{"compound": "Ag3Sb", "space_group": "Pmmn", "system": "(001) surface, slab: large", "method": "RPBE", "RPBE adsorption energy of S [eV]": 0.06}